Computed values

At the ωB97M-V//r²SCAN+rVV10 level, the ligand transfer F* + BCl3 → Cl* + BFCl2, which hands Cl to a top Zr atom (originally bonded to 6 F; already with 2 Cl in place of as many F) on β-ZrF4 (100) surface (in-plane supercell area: 1.54 nm2) (remark: not checked against measurements; other bonds change too) shows a ΔE_rxn (separated reactants → separated products) of -0.31 eV.